* B2 AuZn (Pm-3m): GGA-PBEsol N(E) within ~0.2 eV of E_F 0.238 states/eV per atom, average v_F 14.52 10⁵ m/s, direction-averaged ω_p 9.466 eV, direction-averaged ρλ 8.184 10⁻¹⁶ Ω m²
* rock-salt TaC: GGA-PBE N(E) within ~0.2 eV of E_F 0.315 states/eV per atom, average v_F 9.678 10⁵ m/s
* hexagonal close-packed Zn: GGA-PBE N(E) within ~0.2 eV of E_F 0.195 states/eV per atom
* AlB2-type YB2, uniaxially strained by -1% along [11-20]: r2SCAN meta-GGA N(E) within ~0.2 eV of E_F 0.288 states/eV per atom, average v_F 6.516 10⁵ m/s, direction-averaged ω_p 5.258 eV, direction-averaged ρλ 12.00 10⁻¹⁶ Ω m², E_strained − E_unstrained 1.352 meV per atom, stress along the uniaxial loading direction (positive for tension) -3.604 GPa